Simulation summary

According to r2SCAN+rVV10, wurtzite AlN carrying Be on the cation sublattice at 4.17% site occupancy and O on the anion sublattice at 4.17% site occupancy (fully relaxed, single Al46Be2N46O2 SQS) (remark: not checked against measurements) has a lattice constant a of 3.097 Å and a lattice constant c of 4.950 Å.

According to GGA-PBEsol, polar orthorhombic Hf0.5Zr0.5O2 (space group 29) with a cation-site Ti fraction of 6.25% ((111) film, 0% biaxial strain, one Hf15Zr15Ti2O64 SQS) (remark: not checked against measurements) has a lattice constant a of 5.235 Å, a lattice constant b of 5.013 Å and a lattice constant c of 5.039 Å.

According to r2SCAN+rVV10, Y-doped layered hexagonal Ga0.75Sc0.25N (4.17% of cation sites, layers held flat) (fully relaxed, single Ga34Sc12Y2N48 SQS) (remark: not checked against measurements) has a lattice constant a of 3.444 Å and a lattice constant c of 4.588 Å.

According to LDA, rutile TiO2 with 1 Ga for Ti and 1 Ta for Ti in 8 formula units (lowest arrangement found, stress-free, space group Cm, the ideal rutile cell's axes a ≤ b) (remark: not checked against measurements) has a lattice constant a of 4.570 Å, a lattice constant b of 4.570 Å, a lattice constant c of 2.941 Å, a volume per formula unit of 30.72 Å³ and a largest deviation of a cell angle from 90° of 0.2 degrees.

According to GGA-PBEsol, polar orthorhombic (Pca21) Hf0.5Zr0.5O2 with Be on 3.12% of the cation sites and compensating vacancies on 1.56% of the O sites ((111) film at -2% biaxial strain, one quasi-random Zr16Hf15BeO63 cell) (remark: not checked against measurements) has a lattice constant a of 5.202 Å, a lattice constant b of 4.997 Å and a lattice constant c of 5.033 Å.

At the LDA level, perovskite NaTaO3 ((001) film at +1% biaxial strain, space group P21/m, pseudocubic axes a ≤ b) (remark: not checked against measurements) shows a lattice constant a of 3.885 Å, a lattice constant b of 3.885 Å, a lattice constant c of 3.833 Å, a volume per formula unit of 57.85 Å³, a mean bond angle at the anions that join octahedra of 156.6 degrees and a largest deviation of a cell angle from 90° of 0.7 degrees.

At the r²SCAN level, rock salt ZnO with Li on 8.33% of the cation sites and Ga on 8.33% of the cation sites (stress-free, one quasi-random Zn40Li4Ga4O48 cell) (remark: not checked against measurements) shows a lattice constant a of 4.248 Å.

At the r2SCAN+rVV10 level, Sc-doped rocksalt AlN with 29.2% of the cation sites substituted (fully relaxed, single Al34Sc14N48 SQS) shows a lattice constant a of 4.191 Å.